First-principles data

Ga dangling bond with two Sb and one O back-bond near the Al2O3/Ga-terminated GaSb(001) interface, 0.2 Å into the GaSb from interface 1, the upper cation-terminated (001) face of GaSb against Al2O3, total charge 0, reaction: Ga• + H2O → Ga-OH + H; LC-ωPBE (remark: one path at one site in one model; the released atom ends up bonded, not free; more than one step, with one saddle converged; not checked against measurements); E_TS relative to neutral DB + H2O(g): 0.53 eV
Si dangling-bond site (neighbours: two C, one O) near the SiO2-on-3C-SiC(001) interface, 0.8 Å into the 3C-SiC from interface 1, total charge 0, reaction: Si• + H2O → Si-OH + H; RPBE (remark: one path at one site in one model; the bonds that change differ from those named; a higher saddle may be missing; more than one step, with one saddle converged; not checked against measurements); E_TS relative to neutral DB + H2O(g): 2.87 eV